Simulation summary

When an antiparallel bilayer of CdI2-type ZnBr2 on ZrS2 midway between AbC AcB and AbC BaC stacking (bottom-up stacking notation, uppercase anions, strained into a commensurate 1×1 cell) is calculated with optB86b-vdW (remark: not checked against measurements; sensitive to the choice of valence shells), the energy referenced to the AbC AcB stacking order is 16.87 meV per unit cell and the interlayer distance between facing atomic planes is 3.220 Å.